DFT results

TlCu3S2 [P-3m1], temperature: 900, carriers: holes, doping: 19
functional: AMSET, without screening, in r²SCAN with spin-orbit coupling
AMSET-calculated hole mobility μ_h at 900 K: 2 cm²/(V s)
thermoelectric power from AMSET for 10¹⁹ holes/cm³ at 900 K: 560 μV K⁻¹
(S²σ)_max for hole doping (AMSET, T = 900 K): 9.9 μW/(cm K²)

ZrIBr [Cm], temperature: 900, bands: hse06, carriers: holes, doping: 19
functional: AMSET without the carriers' screening of phonons (r²SCAN's bands fitted to HSE06's, with spin-orbit coupling)
AMSET-calculated hole mobility μ_h at 900 K: 187 cm²/(V s)
μ_h (AMSET, 900 K, second-best axis): 278 cm²/(V s)
ratio of POP to total scattering rate for holes in the pristine crystal at T = 900 K: 65 %
inverse hole lifetime due to polar phonons in the impurity-free crystal at 900 K: 9.1 per ps
AMSET carrier mobility at a p-type doping level of 10¹⁹ cm⁻³ and T = 900 K: 77 cm²/(V s)
p-type conductivity at p = 10¹⁹ cm⁻³ and 900 K (AMSET): 124 S/cm

CaAg2GeTe4 [I-42m], temperature: 900, bands: hse06, carriers: holes, doping: 19
functional: AMSET without the carriers' screening of phonons (r²SCAN's bands fitted to HSE06's, with spin-orbit coupling)
AMSET-calculated hole mobility μ_h at 900 K: 11 cm²/(V s)
μ_h (AMSET, 900 K, second-best axis): 11 cm²/(V s)
ratio of POP to total scattering rate for holes in the pristine crystal at T = 900 K: 85 %
inverse hole lifetime due to polar phonons in the impurity-free crystal at 900 K: 149.3 per ps
AMSET carrier mobility at a p-type doping level of 10¹⁹ cm⁻³ and T = 900 K: 10 cm²/(V s)
p-type conductivity at p = 10¹⁹ cm⁻³ and 900 K (AMSET): 16 S/cm

schafarzikite-type MgSb2O4, temperature: 900, bands: hse06, carriers: holes, doping: 19
functional: AMSET without the carriers' screening of phonons (r²SCAN's bands fitted to HSE06's, with spin-orbit coupling)
AMSET-calculated hole mobility μ_h at 900 K: 1 cm²/(V s)
μ_h (AMSET, 900 K, second-best axis): 1 cm²/(V s)
ratio of POP to total scattering rate for holes in the pristine crystal at T = 900 K: 98 %
inverse hole lifetime due to polar phonons in the impurity-free crystal at 900 K: 672.7 per ps
AMSET carrier mobility at a p-type doping level of 10¹⁹ cm⁻³ and T = 900 K: 1 cm²/(V s)
p-type conductivity at p = 10¹⁹ cm⁻³ and 900 K (AMSET): 2 S/cm

ordered LiHf0.5Ti0.5IrGe0.5Si0.5 [R3m], temperature: 900, bands: hse06, carriers: holes, doping: 19
functional: AMSET without the carriers' screening of phonons (r²SCAN's bands fitted to HSE06's, with spin-orbit coupling)
AMSET-calculated hole mobility μ_h at 900 K: 9 cm²/(V s)
μ_h (AMSET, 900 K, second-best axis): 9 cm²/(V s)
ratio of POP to total scattering rate for holes in the pristine crystal at T = 900 K: 94 %
inverse hole lifetime due to polar phonons in the impurity-free crystal at 900 K: 145.8 per ps
AMSET carrier mobility at a p-type doping level of 10¹⁹ cm⁻³ and T = 900 K: 9 cm²/(V s)
p-type conductivity at p = 10¹⁹ cm⁻³ and 900 K (AMSET): 14 S/cm

ZnAlSbTe [R3m]
functional: AMSET without the carriers' screening of phonons (r²SCAN's bands fitted to HSE06's, with spin-orbit coupling)
AMSET-calculated hole mobility μ_h at 900 K: 39 cm²/(V s)
(S²σ)_max for hole doping (AMSET, T = 900 K): 22.5 μW/(cm K²)
thermoelectric power from AMSET for 10¹⁹ holes/cm³ at 900 K: 400 μV K⁻¹
p-type zT_max at 900 K for an assumed κ_lat: 1.07
μ_h (AMSET, 900 K, second-best axis): 45 cm²/(V s)
inverse hole lifetime due to polar phonons in the impurity-free crystal at 900 K: 78.8 per ps

CdSb2O4 [P42/mbc], temperature: 900, carriers: holes, doping: 19
functional: AMSET, without screening, in r²SCAN with spin-orbit coupling
AMSET-calculated hole mobility μ_h at 900 K: 0.0 cm²/(V s)
thermoelectric power from AMSET for 10¹⁹ holes/cm³ at 900 K: 574 μV K⁻¹
(S²σ)_max for hole doping (AMSET, T = 900 K): 2.0 μW/(cm K²)

YGeSbTe4 [Cm]
functional: AMSET without the carriers' screening of phonons (r²SCAN's bands fitted to HSE06's, with spin-orbit coupling)
AMSET-calculated hole mobility μ_h at 900 K: 10 cm²/(V s)
(S²σ)_max for hole doping (AMSET, T = 900 K): 7.2 μW/(cm K²)
thermoelectric power from AMSET for 10¹⁹ holes/cm³ at 900 K: 395 μV K⁻¹
p-type zT_max at 900 K for an assumed κ_lat: 0.47
μ_h (AMSET, 900 K, second-best axis): 10 cm²/(V s)
inverse hole lifetime due to polar phonons in the impurity-free crystal at 900 K: 230.4 per ps

Sn3As4 [P-43m], temperature: 900, bands: hse06, carriers: holes, doping: 19
functional: AMSET without the carriers' screening of phonons (r²SCAN's bands fitted to HSE06's, with spin-orbit coupling)
AMSET-calculated hole mobility μ_h at 900 K: 40 cm²/(V s)
μ_h (AMSET, 900 K, second-best axis): 40 cm²/(V s)
ratio of POP to total scattering rate for holes in the pristine crystal at T = 900 K: 61 %
inverse hole lifetime due to polar phonons in the impurity-free crystal at 900 K: 39.2 per ps
AMSET carrier mobility at a p-type doping level of 10¹⁹ cm⁻³ and T = 900 K: 34 cm²/(V s)
p-type conductivity at p = 10¹⁹ cm⁻³ and 900 K (AMSET): 55 S/cm

HgBe2Te3 [Fdd2], temperature: 900, bands: hse06, carriers: holes, doping: 19
functional: AMSET without the carriers' screening of phonons (r²SCAN's bands fitted to HSE06's, with spin-orbit coupling)
AMSET-calculated hole mobility μ_h at 900 K: 20 cm²/(V s)
μ_h (AMSET, 900 K, second-best axis): 19 cm²/(V s)
ratio of POP to total scattering rate for holes in the pristine crystal at T = 900 K: 96 %
inverse hole lifetime due to polar phonons in the impurity-free crystal at 900 K: 156.2 per ps
AMSET carrier mobility at a p-type doping level of 10¹⁹ cm⁻³ and T = 900 K: 18 cm²/(V s)
p-type conductivity at p = 10¹⁹ cm⁻³ and 900 K (AMSET): 29 S/cm

BiRh3S6 [P-31c], temperature: 900, bands: hse06, carriers: holes, doping: 19
functional: AMSET without the carriers' screening of phonons (r²SCAN's bands fitted to HSE06's, with spin-orbit coupling)
AMSET-calculated hole mobility μ_h at 900 K: 4 cm²/(V s)
μ_h (AMSET, 900 K, second-best axis): 4 cm²/(V s)
ratio of POP to total scattering rate for holes in the pristine crystal at T = 900 K: 98 %
inverse hole lifetime due to polar phonons in the impurity-free crystal at 900 K: 217.2 per ps
AMSET carrier mobility at a p-type doping level of 10¹⁹ cm⁻³ and T = 900 K: 4 cm²/(V s)
p-type conductivity at p = 10¹⁹ cm⁻³ and 900 K (AMSET): 8 S/cm

Mg2GeTe4 [Pnma], temperature: 900, bands: hse06, carriers: holes, doping: 19
functional: AMSET without the carriers' screening of phonons (r²SCAN's bands fitted to HSE06's, with spin-orbit coupling)
AMSET-calculated hole mobility μ_h at 900 K: 6 cm²/(V s)
μ_h (AMSET, 900 K, second-best axis): 5 cm²/(V s)
ratio of POP to total scattering rate for holes in the pristine crystal at T = 900 K: 95 %
inverse hole lifetime due to polar phonons in the impurity-free crystal at 900 K: 248.4 per ps
AMSET carrier mobility at a p-type doping level of 10¹⁹ cm⁻³ and T = 900 K: 5 cm²/(V s)
p-type conductivity at p = 10¹⁹ cm⁻³ and 900 K (AMSET): 8 S/cm

Y3AlPo6 [Cmc21], temperature: 900, bands: hse06, carriers: holes, doping: 19
functional: AMSET without the carriers' screening of phonons (r²SCAN's bands fitted to HSE06's, with spin-orbit coupling)
AMSET-calculated hole mobility μ_h at 900 K: 16 cm²/(V s)
μ_h (AMSET, 900 K, second-best axis): 10 cm²/(V s)
ratio of POP to total scattering rate for holes in the pristine crystal at T = 900 K: 92 %
inverse hole lifetime due to polar phonons in the impurity-free crystal at 900 K: 172.3 per ps
AMSET carrier mobility at a p-type doping level of 10¹⁹ cm⁻³ and T = 900 K: 15 cm²/(V s)
p-type conductivity at p = 10¹⁹ cm⁻³ and 900 K (AMSET): 24 S/cm

LiTiCoSi [F-43m], temperature: 900, bands: hse06, carriers: holes, doping: 19
functional: AMSET without the carriers' screening of phonons (r²SCAN's bands fitted to HSE06's, with spin-orbit coupling)
AMSET-calculated hole mobility μ_h at 900 K: 8 cm²/(V s)
μ_h (AMSET, 900 K, second-best axis): 8 cm²/(V s)
ratio of POP to total scattering rate for holes in the pristine crystal at T = 900 K: 94 %
inverse hole lifetime due to polar phonons in the impurity-free crystal at 900 K: 138.3 per ps
AMSET carrier mobility at a p-type doping level of 10¹⁹ cm⁻³ and T = 900 K: 7 cm²/(V s)
p-type conductivity at p = 10¹⁹ cm⁻³ and 900 K (AMSET): 12 S/cm

minium (Pb3O4)
functional: AMSET without the carriers' screening of phonons (r²SCAN's bands fitted to HSE06's, with spin-orbit coupling)
AMSET-calculated hole mobility μ_h at 900 K: 1 cm²/(V s)
(S²σ)_max for hole doping (AMSET, T = 900 K): 3.2 μW/(cm K²)
thermoelectric power from AMSET for 10¹⁹ holes/cm³ at 900 K: 552 μV K⁻¹
p-type zT_max at 900 K for an assumed κ_lat: 0.26
μ_h (AMSET, 900 K, second-best axis): 1 cm²/(V s)
inverse hole lifetime due to polar phonons in the impurity-free crystal at 900 K: 838.0 per ps

ZrRuTe [F-43m], temperature: 900, bands: hse06, carriers: holes, doping: 19
functional: AMSET without the carriers' screening of phonons (r²SCAN's bands fitted to HSE06's, with spin-orbit coupling)
AMSET-calculated hole mobility μ_h at 900 K: 14 cm²/(V s)
μ_h (AMSET, 900 K, second-best axis): 14 cm²/(V s)
ratio of POP to total scattering rate for holes in the pristine crystal at T = 900 K: 93 %
inverse hole lifetime due to polar phonons in the impurity-free crystal at 900 K: 136.5 per ps
AMSET carrier mobility at a p-type doping level of 10¹⁹ cm⁻³ and T = 900 K: 14 cm²/(V s)
p-type conductivity at p = 10¹⁹ cm⁻³ and 900 K (AMSET): 22 S/cm

ordered Mg0.2Zn0.8O [P3m1]
functional: AMSET without the carriers' screening of phonons (r²SCAN's bands fitted to HSE06's, with spin-orbit coupling)
AMSET-calculated hole mobility μ_h at 900 K: 1 cm²/(V s)
(S²σ)_max for hole doping (AMSET, T = 900 K): 4.3 μW/(cm K²)
thermoelectric power from AMSET for 10¹⁹ holes/cm³ at 900 K: 535 μV K⁻¹
p-type zT_max at 900 K for an assumed κ_lat: 0.31
μ_h (AMSET, 900 K, second-best axis): 2 cm²/(V s)
inverse hole lifetime due to polar phonons in the impurity-free crystal at 900 K: 542.6 per ps

ZrAuAl [F-43m], temperature: 900, bands: hse06, carriers: holes, doping: 19
functional: AMSET without the carriers' screening of phonons (r²SCAN's bands fitted to HSE06's, with spin-orbit coupling)
AMSET-calculated hole mobility μ_h at 900 K: 43 cm²/(V s)
μ_h (AMSET, 900 K, second-best axis): 43 cm²/(V s)
ratio of POP to total scattering rate for holes in the pristine crystal at T = 900 K: 67 %
inverse hole lifetime due to polar phonons in the impurity-free crystal at 900 K: 31.5 per ps
AMSET carrier mobility at a p-type doping level of 10¹⁹ cm⁻³ and T = 900 K: 35 cm²/(V s)
p-type conductivity at p = 10¹⁹ cm⁻³ and 900 K (AMSET): 61 S/cm

ordered GeAs1.5P0.5 [Cm], temperature: 900, bands: hse06, carriers: holes, doping: 19
functional: AMSET without the carriers' screening of phonons (r²SCAN's bands fitted to HSE06's, with spin-orbit coupling)
AMSET-calculated hole mobility μ_h at 900 K: 90 cm²/(V s)
μ_h (AMSET, 900 K, second-best axis): 86 cm²/(V s)
ratio of POP to total scattering rate for holes in the pristine crystal at T = 900 K: 76 %
inverse hole lifetime due to polar phonons in the impurity-free crystal at 900 K: 22.2 per ps
AMSET carrier mobility at a p-type doping level of 10¹⁹ cm⁻³ and T = 900 K: 57 cm²/(V s)
p-type conductivity at p = 10¹⁹ cm⁻³ and 900 K (AMSET): 91 S/cm

LiMoO2 [P-1], temperature: 900, bands: hse06, carriers: holes, doping: 19
functional: AMSET without the carriers' screening of phonons (r²SCAN's bands fitted to HSE06's, with spin-orbit coupling)
AMSET-calculated hole mobility μ_h at 900 K: 1 cm²/(V s)
μ_h (AMSET, 900 K, second-best axis): 0.0 cm²/(V s)
ratio of POP to total scattering rate for holes in the pristine crystal at T = 900 K: 94 %
inverse hole lifetime due to polar phonons in the impurity-free crystal at 900 K: 603.5 per ps
AMSET carrier mobility at a p-type doping level of 10¹⁹ cm⁻³ and T = 900 K: 1 cm²/(V s)
p-type conductivity at p = 10¹⁹ cm⁻³ and 900 K (AMSET): 1 S/cm

In6S7 [P21/m], temperature: 900, bands: hse06, carriers: holes, doping: 19
functional: AMSET without the carriers' screening of phonons (r²SCAN's bands fitted to HSE06's, with spin-orbit coupling)
AMSET-calculated hole mobility μ_h at 900 K: 5 cm²/(V s)
μ_h (AMSET, 900 K, second-best axis): 6 cm²/(V s)
ratio of POP to total scattering rate for holes in the pristine crystal at T = 900 K: 95 %
inverse hole lifetime due to polar phonons in the impurity-free crystal at 900 K: 471.9 per ps
AMSET carrier mobility at a p-type doping level of 10¹⁹ cm⁻³ and T = 900 K: 5 cm²/(V s)
p-type conductivity at p = 10¹⁹ cm⁻³ and 900 K (AMSET): 8 S/cm

AgCuB2Se4 [I-4], temperature: 900, bands: hse06, carriers: holes, doping: 19
functional: AMSET without the carriers' screening of phonons (r²SCAN's bands fitted to HSE06's, with spin-orbit coupling)
AMSET-calculated hole mobility μ_h at 900 K: 12 cm²/(V s)
μ_h (AMSET, 900 K, second-best axis): 14 cm²/(V s)
ratio of POP to total scattering rate for holes in the pristine crystal at T = 900 K: 91 %
inverse hole lifetime due to polar phonons in the impurity-free crystal at 900 K: 119.8 per ps
AMSET carrier mobility at a p-type doping level of 10¹⁹ cm⁻³ and T = 900 K: 10 cm²/(V s)
p-type conductivity at p = 10¹⁹ cm⁻³ and 900 K (AMSET): 16 S/cm

ThCoSb [F-43m], temperature: 900, bands: hse06, carriers: holes, doping: 19
functional: AMSET without the carriers' screening of phonons (r²SCAN's bands fitted to HSE06's, with spin-orbit coupling)
AMSET-calculated hole mobility μ_h at 900 K: 10 cm²/(V s)
μ_h (AMSET, 900 K, second-best axis): 10 cm²/(V s)
ratio of POP to total scattering rate for holes in the pristine crystal at T = 900 K: 94 %
inverse hole lifetime due to polar phonons in the impurity-free crystal at 900 K: 145.1 per ps
AMSET carrier mobility at a p-type doping level of 10¹⁹ cm⁻³ and T = 900 K: 10 cm²/(V s)
p-type conductivity at p = 10¹⁹ cm⁻³ and 900 K (AMSET): 16 S/cm

Bi2SeS2 [R-3m], temperature: 900, bands: hse06, carriers: holes, doping: 19
functional: AMSET without the carriers' screening of phonons (r²SCAN's bands fitted to HSE06's, with spin-orbit coupling)
AMSET-calculated hole mobility μ_h at 900 K: 4 cm²/(V s)
μ_h (AMSET, 900 K, second-best axis): 4 cm²/(V s)
ratio of POP to total scattering rate for holes in the pristine crystal at T = 900 K: 86 %
inverse hole lifetime due to polar phonons in the impurity-free crystal at 900 K: 406.2 per ps
AMSET carrier mobility at a p-type doping level of 10¹⁹ cm⁻³ and T = 900 K: 4 cm²/(V s)
p-type conductivity at p = 10¹⁹ cm⁻³ and 900 K (AMSET): 8 S/cm

BaAgSb [P63/mmc], temperature: 900, bands: hse06, carriers: holes, doping: 19
functional: AMSET without the carriers' screening of phonons (r²SCAN's bands fitted to HSE06's, with spin-orbit coupling)
AMSET-calculated hole mobility μ_h at 900 K: 85 cm²/(V s)
μ_h (AMSET, 900 K, second-best axis): 117 cm²/(V s)
ratio of POP to total scattering rate for holes in the pristine crystal at T = 900 K: 97 %
inverse hole lifetime due to polar phonons in the impurity-free crystal at 900 K: 114.6 per ps
AMSET carrier mobility at a p-type doping level of 10¹⁹ cm⁻³ and T = 900 K: 74 cm²/(V s)
p-type conductivity at p = 10¹⁹ cm⁻³ and 900 K (AMSET): 135 S/cm

PdSiSe3 [C2/m]
functional: AMSET without the carriers' screening of phonons (r²SCAN's bands fitted to HSE06's, with spin-orbit coupling)
AMSET-calculated hole mobility μ_h at 900 K: 6 cm²/(V s)
thermoelectric power from AMSET for 10¹⁹ holes/cm³ at 900 K: 591 μV K⁻¹
μ_h (AMSET, 900 K, second-best axis): 6 cm²/(V s)
inverse hole lifetime due to polar phonons in the impurity-free crystal at 900 K: 86.7 per ps
ratio of POP to total scattering rate for holes in the pristine crystal at T = 900 K: 63 %
best-to-worst-axis S²σ ratio at 900 K from AMSET, at the hole concentration that maximises the best-axis S²σ: 2.9

KGaAs4 [Pnma], temperature: 900, bands: hse06, carriers: holes, doping: 19
functional: AMSET without the carriers' screening of phonons (r²SCAN's bands fitted to HSE06's, with spin-orbit coupling)
AMSET-calculated hole mobility μ_h at 900 K: 8 cm²/(V s)
μ_h (AMSET, 900 K, second-best axis): 8 cm²/(V s)
ratio of POP to total scattering rate for holes in the pristine crystal at T = 900 K: 90 %
inverse hole lifetime due to polar phonons in the impurity-free crystal at 900 K: 179.4 per ps
AMSET carrier mobility at a p-type doping level of 10¹⁹ cm⁻³ and T = 900 K: 7 cm²/(V s)
p-type conductivity at p = 10¹⁹ cm⁻³ and 900 K (AMSET): 11 S/cm

Y3AgCuAuTe6 [P3], temperature: 900, bands: hse06, carriers: holes, doping: 19
functional: AMSET without the carriers' screening of phonons (r²SCAN's bands fitted to HSE06's, with spin-orbit coupling)
AMSET-calculated hole mobility μ_h at 900 K: 22 cm²/(V s)
μ_h (AMSET, 900 K, second-best axis): 22 cm²/(V s)
ratio of POP to total scattering rate for holes in the pristine crystal at T = 900 K: 97 %
inverse hole lifetime due to polar phonons in the impurity-free crystal at 900 K: 174.0 per ps
AMSET carrier mobility at a p-type doping level of 10¹⁹ cm⁻³ and T = 900 K: 21 cm²/(V s)
p-type conductivity at p = 10¹⁹ cm⁻³ and 900 K (AMSET): 33 S/cm

Bi3ScS6 [R-3]
functional: AMSET without the carriers' screening of phonons (r²SCAN's bands fitted to HSE06's, with spin-orbit coupling)
AMSET-calculated hole mobility μ_h at 900 K: 1 cm²/(V s)
(S²σ)_max for hole doping (AMSET, T = 900 K): 4.5 μW/(cm K²)
thermoelectric power from AMSET for 10¹⁹ holes/cm³ at 900 K: 569 μV K⁻¹
p-type zT_max at 900 K for an assumed κ_lat: 0.36
μ_h (AMSET, 900 K, second-best axis): 1 cm²/(V s)
inverse hole lifetime due to polar phonons in the impurity-free crystal at 900 K: 567.4 per ps

ZrBr2 [P63/mmc], temperature: 900, bands: hse06, carriers: holes, doping: 19
functional: AMSET without the carriers' screening of phonons (r²SCAN's bands fitted to HSE06's, with spin-orbit coupling)
AMSET-calculated hole mobility μ_h at 900 K: 125 cm²/(V s)
μ_h (AMSET, 900 K, second-best axis): 187 cm²/(V s)
ratio of POP to total scattering rate for holes in the pristine crystal at T = 900 K: 85 %
inverse hole lifetime due to polar phonons in the impurity-free crystal at 900 K: 17.1 per ps
AMSET carrier mobility at a p-type doping level of 10¹⁹ cm⁻³ and T = 900 K: 61 cm²/(V s)
p-type conductivity at p = 10¹⁹ cm⁻³ and 900 K (AMSET): 97 S/cm

Li3HTe [Pm-3m], temperature: 900, bands: hse06, carriers: holes, doping: 19
functional: AMSET without the carriers' screening of phonons (r²SCAN's bands fitted to HSE06's, with spin-orbit coupling)
AMSET-calculated hole mobility μ_h at 900 K: 11 cm²/(V s)
μ_h (AMSET, 900 K, second-best axis): 11 cm²/(V s)
ratio of POP to total scattering rate for holes in the pristine crystal at T = 900 K: 96 %
inverse hole lifetime due to polar phonons in the impurity-free crystal at 900 K: 380.3 per ps
AMSET carrier mobility at a p-type doping level of 10¹⁹ cm⁻³ and T = 900 K: 11 cm²/(V s)
p-type conductivity at p = 10¹⁹ cm⁻³ and 900 K (AMSET): 17 S/cm